First-principles data

1. CaCu2O3 [Pmmn], Bi substitutional on Ca, 1 in every 8 substituted: DFT (r2SCAN) substitutional energy 4.59 eV
2. Cd3ZnS2Te2 [Pmm2]: DFT-PBEsol computed largest spacing between adjacent energy levels near the Fermi level 0.491 eV, computed HOMO-LUMO gap 0.491 eV
3. Cd4Te3Se [P-43m]: BLYP m_e* 0.03 mₑ
4. WAlO4 [C2/m]: SCAN computed largest spacing between adjacent energy levels near the Fermi level 1.423 eV, computed HOMO-LUMO gap 1.423 eV
5. Y5PdAl4 [P4/mmm]: PET-MAD-S 1.6 (machine-learned potential) formation energy -0.55 eV/atom
6. V3Mo2Rh [P4/mmm], (101) facet, thickness t = 5.7 Å: HISS E_vac − E_F 3.63 eV
7. NaH3ZnO3 [P42bc], (110) facet, thickness t = 7.6 Å: HSEsol IP 7.39 eV
8. BaSrMgIn [F-43m], Zn substitutional on Mg, 1 in every 8 substituted: r2SCAN+SOC electronic DOS in a window of about ±0.4 eV centered on the Fermi energy 0.746 states/eV per atom
9. TaNb2AlB8 [P6/mmm]: DFT (LDA) electronic DOS in a window of about ±0.4 eV centered on the Fermi energy 0.250 states/eV per atom
10. CaSc4Pd5 [P4/mmm], (110) surface, 7.0 Å film: hybrid DFT (HSE06) E_vac − E_F 3.42 eV
11. RuAgO4 [C2/c], neutral vacant O site (site 2 of 2), 24-atom supercell: DFT-PBEsol mean radial displacement of the defect's first coordination shell (positive outward) 0.378 angstrom, largest atomic shift in the host crystal 1.108 angstrom
12. Al3GaTeSeS2 [Cm]: rev-vdW-DF2 formation energy -0.72 eV/atom
13. LaYAgZn [P4mm], (110) facet, thickness t = 10.2 Å: DFT (r2SCAN) ⟨d_NN⟩ 3.025 angstrom, film thickness measured between the outermost atomic centers 7.845 angstrom, minimum atomic pair distance r_min 2.949 angstrom
14. SnGe4S3Te2 [R3m], (11-20) surface, 4.0 Å film: hybrid DFT (HSE06) computed lowest direct bandgap 1.645 eV
15. VAgAl2 [P4/mmm], (110) facet, thickness t = 9.7 Å: hybrid DFT (HSE06) computed band gap 0.00 eV
16. Nb3WC4 [R-3m], (11-20) surface, 6.3 Å film: hybrid DFT (HSE06) computed band gap 0.00 eV